Computed values

Q: What does DFT (PBEsol) give for a nitrogen atom occupying a selenium lattice site (N$_{\mathrm{Se}}$) (site 1 of 2) in Y$_{4}$AsSe$_{3}$ in I4/mmm (1 out of 12)?
A: The density of electronic states g(E) within roughly 0.4 eV on either side of the Fermi level is 0.381 states/eV per atom.

Q: What does HSE06+D3(BJ) give for Se substituting for Br in YHBrI in P63mc (1 in 8) (remark: doubtful)?
A: The calculated widest gap in the density of states around E$_{F}$ is 3.232 eV, the total spin moment per cell is 1 Bohr magnetons and the maximum local spin moment is 0.549 Bohr magnetons.

Task: estimate the DFT (PBEsol) result for a carbon atom occupying a nitrogen lattice site (C$_{\mathrm{N}}$) (site 5 of 6) in hafnium zirconium niobium nitride (HfZr$_{4}$NbN$_{6}$) in P3m1 (1 out of 18).
Answer: density of electronic states g(E) within roughly 0.4 eV on either side of the Fermi level 0.325 states/eV per atom

Task: estimate the HISS result for intermetallic La$_{6}$Pd$_{13}$Zn$_{4}$ in Im$\bar{3}$m.
Answer: density of electronic states g(E) within roughly 0.4 eV on either side of the Fermi level 0.314 states/eV per atom

Q: What does DFT (PBEsol) give for gadolinium vanadium oxide (Gd$_{5}$V$_{2}$O$_{12}$) in C2?
A: The maximum local spin moment is 6.865 Bohr magnetons.

Task: estimate the DFT (PBEsol) result for intermetallic V$_{8}$Co(110) in I4/mmm (film thickness 6.2 Å).
Answer: density of electronic states g(E) within roughly 0.2 eV on either side of the Fermi level 1.456 states/eV per atom

Q: What does DFT (PBEsol) give for a neutral manganese vacancy defect (v$_{\mathrm{Mn}}$) in spinel MnYb$_{2}$Se$_{4}$ (28-atom cell, chemical potentials of the pure elements) (remark: doubtful)?
A: The formation energy E$_{f}$ is 2.51 eV.

Q: What does PBEsol+DMFT give for Ti$_{4}$S$_{6}$TeSe in Cm?
A: The max. long-lived d moment (PM state) is 0.066 Bohr magnetons, the largest instantaneous d-shell magnetic moment is 1.476 Bohr magnetons and the mass enhancement m*/m is 1.094.

Q: What does DFT (PBEsol) give for intermetallic Sc$_{4}$ZrAg(110) in P4/mmm (film thickness 9.0 Å)?
A: The specific surface energy is 1.25 J/m^2.

Q: What does DSH give for a gold atom occupying a copper lattice site (Au$_{\mathrm{Cu}}$) in kaliochalcite (KH$_{3}$Cu$_{2}$S$_{2}$O$_{10}$) (1 out of 4) (remark: doubtful)?
A: The calculated widest gap in the density of states around E$_{F}$ is 4.369 eV.

Task: estimate the DFT (PBEsol) result for intermetallic VPd(110) in Pnma (film thickness 5.9 Å).
Answer: density of electronic states g(E) within roughly 0.2 eV on either side of the Fermi level 1.269 states/eV per atom, electron spin polarization in an energy window around E$_{F}$ 11.35 % and maximum local spin moment 1.851 Bohr magnetons

Task: estimate the mBEEF result for a (10$\bar{1}$0) slab of magnesium scandium tin oxide (MgSc$_{2}$SnO$_{6}$) in P$\bar{3}$m1 (film thickness 5.8 Å).
Answer: EA 3.90 eV